DFT results

[DFT-HSE06] FrMnHP3O10 in C2: computed direct band gap = 3.20 eV, computed band gap including spin-orbit coupling = 2.86 eV
[DFT-HSE06] Mn(CO3)(SO4) in No. 11: computed direct band gap = 2.20 eV
[r2SCAN+rVV10] La6As2PSe3 in C2/m: G-modulus = 42.2 GPa, tensile modulus = 106 GPa, Poisson's ratio (μ) = 0.26, ρ = 6.08 g/cc, inverse volume compressibility = 74.4 GPa, universal anisotropy index A^U = 1.5
[DFT-r2SCAN] CaAu4Zn2Ga in No. 166: average Bader volume of Ca = 13.7 Å³, average Bader volume of Au = 23.7 Å³, average Bader volume of Zn = 14.2 Å³, average Bader volume of Ga = 12.3 Å³
[DFT-r2SCAN] MgNiAl5 in No. 123: Ni quadrupolar coupling magnitude = 2.98 MHz, highest zero-field quadrupole resonance frequency of the Ni nuclei = 1.49 MHz
[DFT-r2SCAN] La3Zn2In2 in No. 12: ρ × λ (worst axis) = 31.3 ×10⁻¹⁶ Ω m², spin polarization of the current = 0.0 %
[DFT-r2SCAN] BaIn2Ga2 in No. 139: formation energy per atom = -0.51 eV per atom
[DFT-r2SCAN] TlBi2NpO8 in No. 12: E above hull = 106 meV/atom, cohesive energy Ec = 4.46 eV per atom, ρ = 8.55 g/cc, DFT+SOC formation energy = -1.588 eV per atom
[r2SCAN+U] NaNiGaF6 in No. 102: average volume per atom = 11.7 A^3/atom
[DFT-r2SCAN] HfNbZn in No. 38: bulk modulus K = 130 GPa
[DFT-r2SCAN] ordered ZrSb0.5P0.5 in No. 194: average imaginary part of the interband relative permittivity (800–2500 nm) = 34
[r2SCAN+rVV10] CaHfBi in P4/nmm: Vzz(Ca) = -1.47 ×10²¹ V/m², Ca-site field-gradient asymmetry parameter = 0.00, Ca quadrupolar coupling magnitude = 1.45 MHz, highest zero-field quadrupole resonance frequency of the Ca nuclei = 0.310 MHz, Vzz(Hf) = 12.9 ×10²¹ V/m², Hf-site field-gradient asymmetry parameter = 0.00